With WC, we obtain for TiCaB4 (space group P6/mmm, no. 191) a cell volume per atom of 10.0 Å³/atom.
Calculations on K6O2S (space group P-31m, no. 162) with rev-vdW-DF2 yield a cell volume per atom of 30.7 Å³/atom.
With HSEsol, we obtain for Ge5SSe3Te (space group R3m, no. 160) (-0.5% biaxial strain in the (0001) plane) a cell volume per atom of 22.4 Å³/atom.
With OFR2, we obtain for IrSr2 (space group Fm-3m, no. 225) a cell volume per atom of 30.6 Å³/atom.
Calculations on HgPbSn2Te4 (space group P2/m) with r2SCAN meta-GGA yield a cell volume per atom of 31.9 Å³/atom.
Calculations on InCd2Ca (space group Fm-3m, no. 225) with DFT (PBEsol) yield a cell volume per atom of 23.3 Å³/atom.
Calculations on TlKGe (space group P-6m2, no. 187) with DFT (PBEsol) yield a cell volume per atom of 33.0 Å³/atom.
Calculations on NbSrNO2 (space group P4mm, no. 99) with DFT-LDA yield a cell volume per atom of 13.2 Å³/atom.